Q: What does PBEsol+DMFT give for Zr2NiAsP in P63/mmc?
A: The maximum long-time d-shell magnetic moment in the paramagnetic phase is 0.033 Bohr magnetons and the highest instantaneous on-site magnetic moment of the d electrons is 0.967 Bohr magnetons.

Task: estimate the GGA-PBEsol result for Ta3Nb3Pd2 in R32.
Answer: density of states N(E) averaged over approximately EF ± 0.4 eV 1.044 states/eV per atom

Q: What does r²SCAN give for orthorhombic Pb2Sn2Se2STe in Pmm2, No. 25?
A: The a-axis length is 4.327 Å, the unit-cell parameter b is 6.154 Å, the lattice parameter c is 8.752 Å, the density is 6.907 g/cm³, the mean distance to the closest neighbouring atom is 2.958 Å and the avg. distance from S to its 6 NNs is 2.998 Å.

Q: What does GGA-PBEsol give for hexagonal Ni5Si in P-62m, No. 189?
A: The E_f is -0.32 eV per atom.

Task: estimate the HSE result for the (11-20) trigonal MgAs2O6 surface in P-31m, No. 162 (film 4.8 angstroms in thickness).
Answer: calculated energy band gap 3.98 eV

Q: What does HSEsol give for a (10-10) slab of hexagonal dihafnium silicide (Hf2Si) in P-62m, No. 189 (film 18.8 angstroms in thickness)?
A: The density of states N(E) averaged over approximately EF ± 0.2 eV is 0.441 states/eV per atom.

Task: estimate the HSE result for tetragonal MoGaO4 in I41md, No. 109.
Answer: calculated energy band gap 2.02 eV

Task: estimate the GGA-PBEsol result for CePd2Al8 in C2/m.
Answer: avg. distance from Al to its 7 NNs 2.700 Å

Q: What does r²SCAN give for the (110) tetragonal AgCu5 surface in P4/mmm, No. 123 (film 5.6 angstroms in thickness)?
A: The work function Φ is 4.60 eV.

Q: What does GGA-PBEsol give for a neutral I-site vacancy (VI) in a sheet of cadmium diiodide (CdI2) (supercell of 36 atoms) (remark: doubtful)?
A: The work function Φ is 3.73 eV.

Q: What does DFT-LDA give for the (100) monoclinic SrTcO3 surface in C2/m, No. 12 (film 12.2 angstroms in thickness)?
A: The calculated energy band gap is 0.40 eV.

Task: estimate the HSE06@PBE result for a (11-20) slab of hexagonal lithium borocarbide (LiBC) in P63/mmc, No. 194 (film 4.1 angstroms in thickness).
Answer: ionization potential (IP) 4.14 eV

Task: estimate the DFT-LDA result for the (110) triclinic Sc8Hf2Zr surface in P-1, No. 2 (film 8.6 angstroms in thickness).
Answer: calculated energy band gap 0.00 eV

Task: estimate the r2SCAN+SOC result for the (101) tetragonal Ba5CaMg4 surface in P4/mmm, No. 123 (film 8.4 angstroms in thickness) (remark: doubtful).
Answer: density of states N(E) averaged over approximately EF ± 0.2 eV 1.215 states/eV per atom

Q: What does MACE-MPA-0 (machine-learned potential) give for rhombohedral Mn2AuC in R-3m, No. 166?
A: The cell volume per atom is 12.3 Å3/atom.

Q: What does DFT-LDA give for Sc5ZrRh4 in P4/mmm (remark: doubtful: it includes the strain energy of another functional's geometry)?
A: The E_f is -0.82 eV per atom.